{"compound": "NbI₅* + SiCl₃* → NbI₄* + SiCl₃I* step on the (101̄2) surface of NbSi₂ with Si termination", "method": "rev-vdW-DF2", "remark": "further bonds break past the saddle", "Nb–I distance in the transition state, breaking bond [angstrom]": 3.35, "d(I–Si) at the transition state for the incipient bond [angstrom]": 3.26, "imaginary frequency of the transition state (magnitude, rigid slab) [cm-1]": 52, "q_Bader(ads) at the TS [e]": -1.26, "ΔZPE‡ (forward) [eV]": -0.01}